Computed values

formula, system, method, remark, result
the aqueous equilibrium C4H3O4⁻ ⇌ C4H2O4²⁻ + H⁺, "ligand, in any protonation state: maleate", DLPNO-CCSD(T)/CBS//B3LYP-D4 plus ωB97M-V/SMD solvation with no outer waters and a literature proton hydration energy, the same calculation in ωB97M-V/SMD missed its lab check; the method's mean absolute error on like measurements is 3.2 log units, pKa at 25 °C 8.8
reaction [Ge(C2H4NO2)(OH)3(H2O)](aq) ⇌ [Ge(C2H4NO2)(OH)4]⁻(aq) + H⁺(aq), "ligand, in any protonation state: glycinate", ωB97M-V/SMD//B3LYP-D4 with no outer waters and a literature proton hydration energy, this method missed its lab check; the method's mean absolute error on like measurements is 4.1 log units, pKa at 25 °C 3.9; standard Gibbs energy of reaction at 25 °C 22.0 kJ/mol